Crystal & Symmetry & Case & Theory & Remark & Interatomic distance for the most elongated Ir–Ir neighbor pair under 8.8% tensile strain [Å] & Interatomic distance for the most elongated Ir–Ir neighbor pair under 10% tensile strain [Å] & Interatomic distance for the most elongated Ir–Ir neighbor pair under 11.2% tensile strain [Å] & Interatomic distance for the most elongated Ir–Ir neighbor pair under 12.5% tensile strain [Å] \\
\hline
Ir & Fm-3m & in tension along [110], other stresses relaxed & DFT-r2SCAN & past the first instability in r2SCAN & 2.956 & 2.990 & 3.023 & 3.057 \\